- Hf_Mo with adjacent adsorbed H in monolayer 2H-MoSe₂ without substrate: HSE06 (remark: the same atoms are lower as another defect; such sites, shapes and spins missed their lab check) nearest-neighbour H–Se distance in charge state -1 1.59 Å, Bader charge of the H atom in charge state -1 -0.08 e